DFT results

compound, case, method, remark, reverse reaction barrier with the products still adsorbed [eV]
silicon (100)-(2×1) with a single hydrogen on each dimer atom, "etch step (*Ge)(*Si)(*SiH)SiF + HF(g) + H2O(g) → (*Si)(*SiH)SiF2 + *GeH + H2O(g) (HF breaking the Si-Ge back bond, with H2O as the proton's relay; Ge in place of one of the site's Si neighbours), lateral cell area of 1.18 nm²", ωB97M-V//r2SCAN+rVV10, r2SCAN+rVV10 missed its lab check on barriers; a higher saddle may lie on the way; the saddle covers only a later part of the step; the saddle covers only part of the step, 1.50